Calculations on MgCd2HgSe4 (Pmm2) with DFT-PBEsol yield a calculated maximum bandgap in the neighbourhood of the Fermi energy of 0.456 eV and a calculated highest occupied to lowest unoccupied eigenvalue gap of 0.456 eV. Calculations on the (010) surface of Ti$_{3}$C$_{2}$O (C2/m) (film 13.6 angstroms in thickness) with DFT-r2SCAN yield a vacuum work function of 3.0 eV. With MEAM (force field), we obtain for the (11$\bar{2}$0) surface of Co$_{5}$Cu$_{2}$ (R$\bar{3}$m) (film 3.7 angstroms in thickness) a specific surface energy of 1.9 J/m². With r2SCAN+D3(BJ), we obtain for a neutral S interstitial in HfTaSSe3 (P3m1) (24-atom cell, from the pure elements) a defect formation energy of 0.9 eV. Calculations on a neutral Mn antisite on the Si site in MnFeSi$_{2}$ (P4/mmm) (32-atom cell, chemical potentials of the pure elements) with DFT-PBEsol yield a defect formation energy of 0.4 eV. Calculations on Pb incorporated on the In sublattice (site 3 of 3) in Au$_{2}$In$_{3}$Sb (P$\bar{4}$m2) (x_Pb = 8.33%) with DFT-PBEsol yield a density of electronic states g(E) within roughly 0.4 eV on either side of the Fermi level of 0.369 states/eV per atom. With rev-vdW-DF2, we obtain for Ti incorporated on the Sn sublattice in Pd$_{6}$SnTe$_{2}$ (Cm) (on 1 of 4 sublattice sites) a density of electronic states g(E) within roughly 0.4 eV on either side of the Fermi level of 0.465 states/eV per atom. With BEEF-vdW, we obtain for Ge$_{5}$C$_{3}$ (I$\bar{4}$2m) a bulk modulus of 118 GPa.